First-principles data

Crystal & Symmetry & Case & Functional & Result \\
\hline
SnV$_2$HfS$_8$ & P2/m & without spin polarization & PBEsol & mean density of states in a window of roughly ±0.4 eV centred on E$_F$ 0.644 states/eV per atom \\
GaIn$_3$Ir$_8$Fe$_4$ & Pm-3m & - & AM05 & mean density of states in a window of roughly ±0.4 eV centred on E$_F$ 0.915 states/eV per atom; spin polarization P close to the Fermi level -66.17 %; maximum atom-resolved spin moment 3.163 μ_B \\
Al$_5$Ir$_2$NiCo$_2$ & P-1 & chemically ordered, C2/m & r²SCAN & mean density of states in a window of roughly ±0.4 eV centred on E$_F$ 0.259 states/eV per atom; spin polarization P close to the Fermi level 32.49 %; maximum atom-resolved spin moment 0.965 μ_B; energy per atom referenced to the Cm atomic arrangement -2.755 meV atom⁻¹ \\
Al$_3$FeMn$_2$ & P4/mmm & (001) biaxial strain, ε = +1% & r²SCAN & mean density of states in a window of roughly ±0.4 eV centred on E$_F$ 0.604 states/eV per atom; maximum atom-resolved spin moment 2.423 μ_B \\
Sn$_2$ZnHgSb$_4$ & Aem2 & - & GAM & mean density of states in a window of roughly ±0.4 eV centred on E$_F$ 0.129 states/eV per atom \\
Hg6S2SeTe3 & Pmmm & - & r2SCAN+rVV10 & mean density of states in a window of roughly ±0.4 eV centred on E$_F$ 0.409 states/eV per atom \\
C$_{20}$H$_{16}$Br$_4$FeS$_8$Se$_8$ & P-1 & (010) biaxial strain, ε = -1.6% & rVV10 & mean density of states in a window of roughly ±0.4 eV centred on E$_F$ 0.124 states/eV per atom; spin polarization P close to the Fermi level -41.94 %; maximum atom-resolved spin moment 3.589 μ_B; total energy per atom referenced to zero strain 0.661 meV atom⁻¹; mean in-plane stress (negative in compression) -0.412 GPa \\
Si$_3$NbHf$_2$N$_6$ & P3m1 & - & PBEsol & mean density of states in a window of roughly ±0.4 eV centred on E$_F$ 0.225 states/eV per atom \\